At the HSE06 on r²SCAN geometries level, an O atom (bonded to 3 In and 1 Zn; 3.33 Å from the defect) at interstitial H (charge +1; as a hydroxyl; nearest metals Zn at 2.5 Å, Zn at 2.5 Å, Zn at 2.5 Å, Zn at 2.6 Å and Zn at 2.7 Å) in amorphous In-Zn-O with In:Zn = 1:3 (remark: such values missed their lab check; a learned potential made the glass) shows a nuclear quadrupole coupling constant C_Q of ¹⁷O of -2.16 MHz. At the r²SCAN level, P at the Σ7 (0001) twist grain boundary in hcp Ru (substituting on the most compressed Ru site, one solute atom per 1.33 nm²) (remark: this method missed its lab check) shows a ΔE$_{seg}$ (bulk Ru substitutional reference, negative = exothermic segregation) of -0.25 eV. At the PBE0-D4//rev-vdW-DF2 level, solid Sc(C5H5)3 (molecular crystal, space group P212121, 4 formula units per primitive cell, hypothetical packing copied from the Yb analogue) (remark: the same calculation in rev-vdW-DF2 missed its lab check on differences between like compounds) shows a sublimation energy excluding zero-point and thermal contributions of 103.0 kJ/mol, an enthalpy change on sublimation at 298 K of 97.6 kJ/mol and a D4 contribution to ΔE$_{sub}$ (static) of 104.8 kJ/mol. According to r²SCAN on r²SCAN+rVV10 geometries, a free-standing (011) film of 8 cation layers cut from polar orthorhombic (Pca21) HfO2 (polar axis c, with 3 HF taken up on each face per 37 Å² cell) (remark: not checked against measurements; sensitive to the arrangement of H) has a vacuum level on the side the polarization points toward minus that on the opposite side of -1.75 eV. According to ωB97M-V//r²SCAN+rVV10, the reaction Si2H6 → SiH2(SiH3)* + H* (opening one of the surface's Si-Ge bonds) on Si0.5Ge0.5(100)-(2×1), with one H on each dimer atom (1.22 nm² cell) (remark: r2SCAN+rVV10 missed its lab check on barriers; one random arrangement of the alloy) has an activation barrier from the adsorbed state of 2.21 eV and an apparent barrier (transition state vs. separated reactants) of 1.71 eV. At the PBE0-D3(BJ)//ωB97X-D3(BJ) level, the gas-phase dissociative ionization e⁻ + IrCp(CO) → Ir(CO) + Cp⁺ + 2 e⁻ (remark: not checked against measurements; a ground state's spin is unsure) shows a 0 K thermochemical limit for the reaction of 11.45 eV. According to B3LYP-D4/C-PCM with 12 explicit outer waters, [Ga(NO$_{2}$)(H$_{2}$O)$_{5}$]2+ (solvent: water) (octahedral, singlet, ligand bound by 1 O; ligand, in any protonation state: nitrite) has an average distance from gallium to the oxygen donor atoms of the ligand of 2.002 Å, an average Ga–O distance to the coordinated water molecules of 2.004 Å, a number of H-bonds donated to outer-shell waters of 10 and a number of H-bonds accepted from outer-shell waters of 2. At the r²SCAN-D4//ωB97X-D3(BJ) level, the gas-phase reaction Hf(CH3O)(MeCp)2(CH3) + B(OH)(OSiH3)2 → Hf(OB(OSiH3)2)(MeCp)2(CH3) + CH3OH (second reactant: a molecular model of boron's hydroxyl; surface modeled: silica) (remark: not checked against measurements) shows a Δ‡H at 298 K (singlet PES, referenced to separated reactants) of -8.7 kJ/mol.